First-principles data

## CrIrNi, (010) film, about 8 Å thick (on the ordered crystal's own axes)
HSE06 results
D(E) averaged from about 0.2 eV below to about 0.2 eV above E$_F$: 0.563 states/eV per atom

## (10-10) hexagonal SnRhLa surface (P-62m), 12.8 Å film
r2SCAN results
D(E) averaged from about 0.2 eV below to about 0.2 eV above E$_F$: 0.648 states/eV per atom

## rhombohedral ordered W$_{1.5}$Mo$_{1.5}$Al (R32)
HISS results
D(E) averaged from about 0.2 eV below to about 0.2 eV above E$_F$: 0.345 states/eV per atom

## Cu$_8$Au$_2$Si, (100)-oriented film, about 13 Å thick (on the ordered crystal's own axes)
WC results
D(E) averaged from about 0.2 eV below to about 0.2 eV above E$_F$: 0.273 states/eV per atom

## (010) orthorhombic CrCoP$_2$ surface (Pmc2$_1$), 11.5 Å film
r2SCAN results
D(E) averaged from about 0.2 eV below to about 0.2 eV above E$_F$: 0.455 states/eV per atom
DOS spin polarization near E$_F$: -15.27 %
largest on-site spin moment: 1.874 Bohr magnetons

## (110) monoclinic Ga$_4$Ca$_3$Si$_2$ surface (C2/m), 7.8 Å film
rMS-RPBEl results
D(E) averaged from about 0.2 eV below to about 0.2 eV above E$_F$: 0.481 states/eV per atom

## (10-11) hexagonal TaTi$_2$ surface (P6/mmm), 6.8 Å film
HSEsol results
remark: doubtful: the cells may differ in a second way, such as a distortion that only some of them made, so their differences needn't come from the stated change
D(E) averaged from about 0.2 eV below to about 0.2 eV above E$_F$: 1.437 states/eV per atom

## (10-10) hexagonal AlNi$_3$Ta$_2$ surface (P6$_3$/mmc), 4.2 Å film
PBEsol results
D(E) averaged from about 0.2 eV below to about 0.2 eV above E$_F$: 1.335 states/eV per atom

## tetragonal NiZnYGe$_2$ (I-4m2)
HISS results
D(E) averaged from about 0.2 eV below to about 0.2 eV above E$_F$: 0.171 states/eV per atom

## (11-20) hexagonal Ag$_2$Ba surface (P6/mmm), 9.6 Å film
r2SCAN results
remark: doubtful
D(E) averaged from about 0.2 eV below to about 0.2 eV above E$_F$: 0.446 states/eV per atom

## HfAu5 (C2/m), (100) surface, 13.2 Å film
BEEF-vdW results
D(E) averaged from about 0.2 eV below to about 0.2 eV above E$_F$: 0.473 states/eV per atom

## Mg2Au3Ag3 (Immm), (100) surface, 9.6 Å film
mBEEF results
remark: doubtful
D(E) averaged from about 0.2 eV below to about 0.2 eV above E$_F$: 0.316 states/eV per atom